Calculated properties

gaseous OsMe4, name: tetramethylosmium
functional: binary-encounter-Bethe (BEB) theory on Hartree-Fock orbitals with an ωB97M-V threshold
remark: not checked against measurements; Hartree-Fock's electronic state may differ from DFT's
total ionisation cross section σ_ion for 50 eV electrons: 18.7 Å²
total ionisation cross section σ_ion for 70 eV electrons: 19.5 Å²
total ionisation cross section σ_ion for 100 eV electrons: 18.8 Å²
total ionisation cross section σ_ion for 200 eV electrons: 14.7 Å²
total ionisation cross section σ_ion for 500 eV electrons: 8.57 Å²
total ionisation cross section σ_ion for 1000 eV electrons: 5.17 Å²

gaseous GeMe, name: methylgermanium
functional: binary-encounter-Bethe (BEB) theory on Hartree-Fock orbitals with an ωB97M-V threshold
remark: not checked against measurements
total ionisation cross section σ_ion for 50 eV electrons: 7.50 Å²
total ionisation cross section σ_ion for 70 eV electrons: 7.38 Å²
total ionisation cross section σ_ion for 100 eV electrons: 6.77 Å²
total ionisation cross section σ_ion for 200 eV electrons: 4.96 Å²
total ionisation cross section σ_ion for 500 eV electrons: 2.74 Å²
total ionisation cross section σ_ion for 1000 eV electrons: 1.62 Å²

gaseous Co(NH2), name: amidocobalt
functional: binary-encounter-Bethe (BEB) theory on Hartree-Fock orbitals with an ωB97M-V threshold
remark: not checked against measurements; Hartree-Fock's electronic state may differ from DFT's; spin-contaminated
total ionisation cross section σ_ion for 50 eV electrons: 5.80 Å²
total ionisation cross section σ_ion for 70 eV electrons: 6.06 Å²
total ionisation cross section σ_ion for 100 eV electrons: 5.94 Å²
total ionisation cross section σ_ion for 200 eV electrons: 4.98 Å²
total ionisation cross section σ_ion for 500 eV electrons: 3.17 Å²
total ionisation cross section σ_ion for 1000 eV electrons: 2.01 Å²

gaseous TiH, name: titanium monohydride
functional: binary-encounter-Bethe (BEB) theory on Hartree-Fock orbitals with an ωB97M-V threshold
remark: not checked against measurements; Hartree-Fock's electronic state may differ from DFT's
total ionisation cross section σ_ion for 50 eV electrons: 5.52 Å²
total ionisation cross section σ_ion for 70 eV electrons: 5.33 Å²
total ionisation cross section σ_ion for 100 eV electrons: 4.88 Å²
total ionisation cross section σ_ion for 200 eV electrons: 3.68 Å²
total ionisation cross section σ_ion for 500 eV electrons: 2.13 Å²
total ionisation cross section σ_ion for 1000 eV electrons: 1.29 Å²

gaseous GeI, name: iodogermylidyne radical
functional: binary-encounter-Bethe (BEB) theory on Hartree-Fock orbitals with an ωB97M-V threshold
remark: not checked against measurements
total ionisation cross section σ_ion for 50 eV electrons: 9.80 Å²
total ionisation cross section σ_ion for 70 eV electrons: 9.38 Å²
total ionisation cross section σ_ion for 100 eV electrons: 8.39 Å²
total ionisation cross section σ_ion for 200 eV electrons: 5.91 Å²
total ionisation cross section σ_ion for 500 eV electrons: 3.17 Å²
total ionisation cross section σ_ion for 1000 eV electrons: 1.85 Å²

gaseous Ir(C2H4)2, name: bis(ethylene)iridium
functional: binary-encounter-Bethe (BEB) theory on Hartree-Fock orbitals with an ωB97M-V threshold
remark: not checked against measurements; Hartree-Fock's electronic state may differ from DFT's
total ionisation cross section σ_ion for 50 eV electrons: 16.5 Å²
total ionisation cross section σ_ion for 70 eV electrons: 17.2 Å²
total ionisation cross section σ_ion for 100 eV electrons: 16.7 Å²
total ionisation cross section σ_ion for 200 eV electrons: 13.2 Å²
total ionisation cross section σ_ion for 500 eV electrons: 7.75 Å²
total ionisation cross section σ_ion for 1000 eV electrons: 4.70 Å²

gaseous Rh(C5Me5)(cod), name: (1,5-cyclooctadiene)(pentamethylcyclopentadienyl)rhodium
functional: binary-encounter-Bethe (BEB) theory on Hartree-Fock orbitals with an ωB97M-V threshold
remark: not checked against measurements; Hartree-Fock's electronic state may differ from DFT's
total ionisation cross section σ_ion for 50 eV electrons: 45.8 Å²
total ionisation cross section σ_ion for 70 eV electrons: 48.6 Å²
total ionisation cross section σ_ion for 100 eV electrons: 47.5 Å²
total ionisation cross section σ_ion for 200 eV electrons: 37.8 Å²
total ionisation cross section σ_ion for 500 eV electrons: 22.2 Å²
total ionisation cross section σ_ion for 1000 eV electrons: 13.5 Å²

gaseous BMe(OiPr), name: isopropoxo(methyl)boron
functional: binary-encounter-Bethe (BEB) theory on Hartree-Fock orbitals with an ωB97M-V threshold
remark: not checked against measurements
total ionisation cross section σ_ion for 50 eV electrons: 13.0 Å²
total ionisation cross section σ_ion for 70 eV electrons: 14.0 Å²
total ionisation cross section σ_ion for 100 eV electrons: 13.7 Å²
total ionisation cross section σ_ion for 200 eV electrons: 11.0 Å²
total ionisation cross section σ_ion for 500 eV electrons: 6.50 Å²
total ionisation cross section σ_ion for 1000 eV electrons: 3.95 Å²

gaseous TiCl2(NMe2), name: dichloro(dimethylamido)titanium
functional: binary-encounter-Bethe (BEB) theory on Hartree-Fock orbitals with an ωB97M-V threshold
remark: not checked against measurements; its ionization threshold is unsure; Hartree-Fock's electronic state may differ from DFT's
total ionisation cross section σ_ion for 50 eV electrons: 15.6 Å²
total ionisation cross section σ_ion for 70 eV electrons: 16.6 Å²
total ionisation cross section σ_ion for 100 eV electrons: 16.2 Å²
total ionisation cross section σ_ion for 200 eV electrons: 12.9 Å²
total ionisation cross section σ_ion for 500 eV electrons: 7.62 Å²
total ionisation cross section σ_ion for 1000 eV electrons: 4.63 Å²

gaseous TaCl4, name: tantalum tetrachloride
functional: binary-encounter-Bethe (BEB) theory on Hartree-Fock orbitals with an ωB97M-V threshold
remark: not checked against measurements; Hartree-Fock's electronic state may differ from DFT's
total ionisation cross section σ_ion for 50 eV electrons: 14.8 Å²
total ionisation cross section σ_ion for 70 eV electrons: 15.6 Å²
total ionisation cross section σ_ion for 100 eV electrons: 15.1 Å²
total ionisation cross section σ_ion for 200 eV electrons: 11.9 Å²
total ionisation cross section σ_ion for 500 eV electrons: 6.87 Å²
total ionisation cross section σ_ion for 1000 eV electrons: 4.14 Å²

gaseous BCl(NMe3), name: chloro(trimethylamine)boron
functional: binary-encounter-Bethe (BEB) theory on Hartree-Fock orbitals with an ωB97M-V threshold
remark: not checked against measurements
total ionisation cross section σ_ion for 50 eV electrons: 15.1 Å²
total ionisation cross section σ_ion for 70 eV electrons: 15.9 Å²
total ionisation cross section σ_ion for 100 eV electrons: 15.3 Å²
total ionisation cross section σ_ion for 200 eV electrons: 12.0 Å²
total ionisation cross section σ_ion for 500 eV electrons: 6.95 Å²
total ionisation cross section σ_ion for 1000 eV electrons: 4.19 Å²

gaseous Mg(NMe2), name: (dimethylamido)magnesium
functional: binary-encounter-Bethe (BEB) theory on Hartree-Fock orbitals with an ωB97M-V threshold
remark: not checked against measurements
total ionisation cross section σ_ion for 50 eV electrons: 11.3 Å²
total ionisation cross section σ_ion for 70 eV electrons: 11.5 Å²
total ionisation cross section σ_ion for 100 eV electrons: 10.9 Å²
total ionisation cross section σ_ion for 200 eV electrons: 8.31 Å²
total ionisation cross section σ_ion for 500 eV electrons: 4.74 Å²
total ionisation cross section σ_ion for 1000 eV electrons: 2.84 Å²

gaseous Rh(acac)(C2H4), name: (acetylacetonato)(ethylene)rhodium
functional: binary-encounter-Bethe (BEB) theory on Hartree-Fock orbitals with an ωB97M-V threshold
remark: not checked against measurements; Hartree-Fock's electronic state may differ from DFT's
total ionisation cross section σ_ion for 50 eV electrons: 23.3 Å²
total ionisation cross section σ_ion for 70 eV electrons: 25.1 Å²
total ionisation cross section σ_ion for 100 eV electrons: 24.9 Å²
total ionisation cross section σ_ion for 200 eV electrons: 20.4 Å²
total ionisation cross section σ_ion for 500 eV electrons: 12.3 Å²
total ionisation cross section σ_ion for 1000 eV electrons: 7.50 Å²

gaseous CaH, name: calcium monohydride
functional: binary-encounter-Bethe (BEB) theory on Hartree-Fock orbitals with an ωB97M-V threshold
remark: not checked against measurements
total ionisation cross section σ_ion for 50 eV electrons: 6.29 Å²
total ionisation cross section σ_ion for 70 eV electrons: 5.55 Å²
total ionisation cross section σ_ion for 100 eV electrons: 4.65 Å²
total ionisation cross section σ_ion for 200 eV electrons: 3.02 Å²
total ionisation cross section σ_ion for 500 eV electrons: 1.53 Å²
total ionisation cross section σ_ion for 1000 eV electrons: 0.873 Å²

gaseous Ru(PF3)2, name: bis(trifluorophosphine)ruthenium
functional: binary-encounter-Bethe (BEB) theory on Hartree-Fock orbitals with an ωB97M-V threshold
remark: not checked against measurements; Hartree-Fock's electronic state may differ from DFT's; a ground state's spin is unsure
total ionisation cross section σ_ion for 50 eV electrons: 12.8 Å²
total ionisation cross section σ_ion for 70 eV electrons: 14.6 Å²
total ionisation cross section σ_ion for 100 eV electrons: 15.4 Å²
total ionisation cross section σ_ion for 200 eV electrons: 13.7 Å²
total ionisation cross section σ_ion for 500 eV electrons: 8.87 Å²
total ionisation cross section σ_ion for 1000 eV electrons: 5.60 Å²

gaseous MoH, name: molybdenum monohydride
functional: binary-encounter-Bethe (BEB) theory on Hartree-Fock orbitals with an ωB97M-V threshold
remark: not checked against measurements; Hartree-Fock's electronic state may differ from DFT's
total ionisation cross section σ_ion for 50 eV electrons: 6.67 Å²
total ionisation cross section σ_ion for 70 eV electrons: 6.65 Å²
total ionisation cross section σ_ion for 100 eV electrons: 6.25 Å²
total ionisation cross section σ_ion for 200 eV electrons: 4.80 Å²
total ionisation cross section σ_ion for 500 eV electrons: 2.77 Å²
total ionisation cross section σ_ion for 1000 eV electrons: 1.67 Å²

gaseous Mo(OMe), name: methoxomolybdenum
functional: binary-encounter-Bethe (BEB) theory on Hartree-Fock orbitals with an ωB97M-V threshold
remark: not checked against measurements; Hartree-Fock's electronic state may differ from DFT's
total ionisation cross section σ_ion for 50 eV electrons: 9.61 Å²
total ionisation cross section σ_ion for 70 eV electrons: 10.1 Å²
total ionisation cross section σ_ion for 100 eV electrons: 9.80 Å²
total ionisation cross section σ_ion for 200 eV electrons: 7.88 Å²
total ionisation cross section σ_ion for 500 eV electrons: 4.70 Å²
total ionisation cross section σ_ion for 1000 eV electrons: 2.87 Å²

gaseous SnMe2(vinyl), name: dimethyl(vinyl)tin
functional: binary-encounter-Bethe (BEB) theory on Hartree-Fock orbitals with an ωB97M-V threshold
remark: not checked against measurements
total ionisation cross section σ_ion for 50 eV electrons: 14.7 Å²
total ionisation cross section σ_ion for 70 eV electrons: 15.2 Å²
total ionisation cross section σ_ion for 100 eV electrons: 14.4 Å²
total ionisation cross section σ_ion for 200 eV electrons: 11.0 Å²
total ionisation cross section σ_ion for 500 eV electrons: 6.26 Å²
total ionisation cross section σ_ion for 1000 eV electrons: 3.75 Å²

gaseous Hf(NMe2)2(OEt), name: bis(dimethylamido)(ethoxo)hafnium
functional: binary-encounter-Bethe (BEB) theory on Hartree-Fock orbitals with an ωB97M-V threshold
remark: not checked against measurements; Hartree-Fock's electronic state may differ from DFT's
total ionisation cross section σ_ion for 50 eV electrons: 25.4 Å²
total ionisation cross section σ_ion for 70 eV electrons: 27.0 Å²
total ionisation cross section σ_ion for 100 eV electrons: 26.4 Å²
total ionisation cross section σ_ion for 200 eV electrons: 21.1 Å²
total ionisation cross section σ_ion for 500 eV electrons: 12.4 Å²
total ionisation cross section σ_ion for 1000 eV electrons: 7.56 Å²

gaseous CuCp(SMe2), name: (cyclopentadienyl)(dimethyl sulfide)copper
functional: binary-encounter-Bethe (BEB) theory on Hartree-Fock orbitals with an ωB97M-V threshold
remark: not checked against measurements; its ionization threshold is unsure; Hartree-Fock's electronic state may differ from DFT's
total ionisation cross section σ_ion for 50 eV electrons: 20.5 Å²
total ionisation cross section σ_ion for 70 eV electrons: 22.2 Å²
total ionisation cross section σ_ion for 100 eV electrons: 22.1 Å²
total ionisation cross section σ_ion for 200 eV electrons: 18.4 Å²
total ionisation cross section σ_ion for 500 eV electrons: 11.4 Å²
total ionisation cross section σ_ion for 1000 eV electrons: 7.09 Å²

gaseous ReMe3, name: trimethylrhenium
functional: binary-encounter-Bethe (BEB) theory on Hartree-Fock orbitals with an ωB97M-V threshold
remark: not checked against measurements; Hartree-Fock's electronic state may differ from DFT's
total ionisation cross section σ_ion for 50 eV electrons: 14.7 Å²
total ionisation cross section σ_ion for 70 eV electrons: 15.3 Å²
total ionisation cross section σ_ion for 100 eV electrons: 14.7 Å²
total ionisation cross section σ_ion for 200 eV electrons: 11.5 Å²
total ionisation cross section σ_ion for 500 eV electrons: 6.70 Å²
total ionisation cross section σ_ion for 1000 eV electrons: 4.05 Å²

gaseous CoCp2, name: bis(cyclopentadienyl)cobalt
functional: binary-encounter-Bethe (BEB) theory on Hartree-Fock orbitals with an ωB97M-V threshold
remark: not checked against measurements; its ionization threshold is unsure; Hartree-Fock's electronic state may differ from DFT's; a ground state's spin is unsure
total ionisation cross section σ_ion for 50 eV electrons: 22.1 Å²
total ionisation cross section σ_ion for 70 eV electrons: 23.7 Å²
total ionisation cross section σ_ion for 100 eV electrons: 23.4 Å²
total ionisation cross section σ_ion for 200 eV electrons: 19.2 Å²
total ionisation cross section σ_ion for 500 eV electrons: 11.6 Å²
total ionisation cross section σ_ion for 1000 eV electrons: 7.18 Å²

gaseous Ru(MeCp)2, name: bis(methylcyclopentadienyl)ruthenium
functional: binary-encounter-Bethe (BEB) theory on Hartree-Fock orbitals with an ωB97M-V threshold
remark: not checked against measurements; Hartree-Fock's electronic state may differ from DFT's
total ionisation cross section σ_ion for 50 eV electrons: 30.9 Å²
total ionisation cross section σ_ion for 70 eV electrons: 32.6 Å²
total ionisation cross section σ_ion for 100 eV electrons: 31.8 Å²
total ionisation cross section σ_ion for 200 eV electrons: 25.3 Å²
total ionisation cross section σ_ion for 500 eV electrons: 14.9 Å²
total ionisation cross section σ_ion for 1000 eV electrons: 9.02 Å²

gaseous α-terpinene, name: 1-isopropyl-4-methyl-1,3-cyclohexadiene
functional: binary-encounter-Bethe (BEB) theory on Hartree-Fock orbitals with an ωB97M-V threshold
remark: not checked against measurements
total ionisation cross section σ_ion for 50 eV electrons: 22.7 Å²
total ionisation cross section σ_ion for 70 eV electrons: 24.1 Å²
total ionisation cross section σ_ion for 100 eV electrons: 23.5 Å²
total ionisation cross section σ_ion for 200 eV electrons: 18.6 Å²
total ionisation cross section σ_ion for 500 eV electrons: 10.8 Å²
total ionisation cross section σ_ion for 1000 eV electrons: 6.56 Å²

gaseous ZrCpBr2, name: dibromo(cyclopentadienyl)zirconium
functional: binary-encounter-Bethe (BEB) theory on Hartree-Fock orbitals with an ωB97M-V threshold
remark: not checked against measurements; Hartree-Fock's electronic state may differ from DFT's
total ionisation cross section σ_ion for 50 eV electrons: 21.7 Å²
total ionisation cross section σ_ion for 70 eV electrons: 22.5 Å²
total ionisation cross section σ_ion for 100 eV electrons: 21.4 Å²
total ionisation cross section σ_ion for 200 eV electrons: 16.6 Å²
total ionisation cross section σ_ion for 500 eV electrons: 9.54 Å²
total ionisation cross section σ_ion for 1000 eV electrons: 5.74 Å²

gaseous Zn(NEt2), name: (diethylamido)zinc
functional: binary-encounter-Bethe (BEB) theory on Hartree-Fock orbitals with an ωB97M-V threshold
remark: not checked against measurements
total ionisation cross section σ_ion for 50 eV electrons: 15.0 Å²
total ionisation cross section σ_ion for 70 eV electrons: 16.0 Å²
total ionisation cross section σ_ion for 100 eV electrons: 15.6 Å²
total ionisation cross section σ_ion for 200 eV electrons: 12.7 Å²
total ionisation cross section σ_ion for 500 eV electrons: 7.73 Å²
total ionisation cross section σ_ion for 1000 eV electrons: 4.81 Å²

gaseous Rh(acac)(cod), name: (acetylacetonato)(1,5-cyclooctadiene)rhodium
functional: binary-encounter-Bethe (BEB) theory on Hartree-Fock orbitals with an ωB97M-V threshold
remark: not checked against measurements; Hartree-Fock's electronic state may differ from DFT's
total ionisation cross section σ_ion for 50 eV electrons: 36.0 Å²
total ionisation cross section σ_ion for 70 eV electrons: 38.7 Å²
total ionisation cross section σ_ion for 100 eV electrons: 38.2 Å²
total ionisation cross section σ_ion for 200 eV electrons: 30.9 Å²
total ionisation cross section σ_ion for 500 eV electrons: 18.4 Å²
total ionisation cross section σ_ion for 1000 eV electrons: 11.3 Å²

gaseous RhMe, name: methylrhodium
functional: binary-encounter-Bethe (BEB) theory on Hartree-Fock orbitals with an ωB97M-V threshold
remark: not checked against measurements; Hartree-Fock's electronic state may differ from DFT's; a ground state's spin is unsure
total ionisation cross section σ_ion for 50 eV electrons: 9.01 Å²
total ionisation cross section σ_ion for 70 eV electrons: 9.36 Å²
total ionisation cross section σ_ion for 100 eV electrons: 9.09 Å²
total ionisation cross section σ_ion for 200 eV electrons: 7.31 Å²
total ionisation cross section σ_ion for 500 eV electrons: 4.37 Å²
total ionisation cross section σ_ion for 1000 eV electrons: 2.67 Å²

gaseous GaMe2(NiPr2), name: (diisopropylamido)dimethylgallium
functional: binary-encounter-Bethe (BEB) theory on Hartree-Fock orbitals with an ωB97M-V threshold
remark: not checked against measurements
total ionisation cross section σ_ion for 50 eV electrons: 25.3 Å²
total ionisation cross section σ_ion for 70 eV electrons: 26.9 Å²
total ionisation cross section σ_ion for 100 eV electrons: 26.3 Å²
total ionisation cross section σ_ion for 200 eV electrons: 21.1 Å²
total ionisation cross section σ_ion for 500 eV electrons: 12.5 Å²
total ionisation cross section σ_ion for 1000 eV electrons: 7.68 Å²

gaseous Ir(acac)(C2H4), name: (acetylacetonato)(ethylene)iridium
functional: binary-encounter-Bethe (BEB) theory on Hartree-Fock orbitals with an ωB97M-V threshold
remark: not checked against measurements; Hartree-Fock's electronic state may differ from DFT's
total ionisation cross section σ_ion for 50 eV electrons: 24.5 Å²
total ionisation cross section σ_ion for 70 eV electrons: 26.1 Å²
total ionisation cross section σ_ion for 100 eV electrons: 25.7 Å²
total ionisation cross section σ_ion for 200 eV electrons: 20.8 Å²
total ionisation cross section σ_ion for 500 eV electrons: 12.4 Å²
total ionisation cross section σ_ion for 1000 eV electrons: 7.57 Å²

gaseous Ti(NH2)(NMe2), name: amido(dimethylamido)titanium
functional: binary-encounter-Bethe (BEB) theory on Hartree-Fock orbitals with an ωB97M-V threshold
remark: not checked against measurements; Hartree-Fock's electronic state may differ from DFT's; a structure keeps a stray imaginary mode
total ionisation cross section σ_ion for 50 eV electrons: 13.8 Å²
total ionisation cross section σ_ion for 70 eV electrons: 14.6 Å²
total ionisation cross section σ_ion for 100 eV electrons: 14.3 Å²
total ionisation cross section σ_ion for 200 eV electrons: 11.4 Å²
total ionisation cross section σ_ion for 500 eV electrons: 6.78 Å²
total ionisation cross section σ_ion for 1000 eV electrons: 4.13 Å²

gaseous Hf(OH)2, name: dihydroxohafnium
functional: binary-encounter-Bethe (BEB) theory on Hartree-Fock orbitals with an ωB97M-V threshold
remark: not checked against measurements; Hartree-Fock's electronic state may differ from DFT's
total ionisation cross section σ_ion for 50 eV electrons: 8.27 Å²
total ionisation cross section σ_ion for 70 eV electrons: 8.57 Å²
total ionisation cross section σ_ion for 100 eV electrons: 8.30 Å²
total ionisation cross section σ_ion for 200 eV electrons: 6.68 Å²
total ionisation cross section σ_ion for 500 eV electrons: 4.01 Å²
total ionisation cross section σ_ion for 1000 eV electrons: 2.46 Å²